DFT results

BaSrZr₂O₆ (barium strontium zirconium oxide) [Amm2, orthorhombic], +0.5% biaxial strain in the (001) plane by SevenNet-0 (machine-learned potential) → elastic strain energy 0.665 meV/atom, avg. in-plane stress (+ = tension) 1.400 GPa
CdZnSnO4 [Pmma], +0.8% biaxial strain in the (001) plane by vdW-DF-cx → elastic strain energy 1.015 meV/atom, avg. in-plane stress (+ = tension) 1.543 GPa